| compound | system | functional | remark | mean ICOHP per F–Zr bond, added F with 1 Zr neighbours [eV] | mean ICOBI per F–Zr bond, added F with 1 Zr neighbours |
|---|---|---|---|---|---|
| initially bare m-ZrO2(-111) after substitution of 0.8 O/nm² by 2 F per O removed | lateral cell area of 1.33 nm² | r2SCAN+rVV10 | from a provisional projection | -4.49 | 0.52 |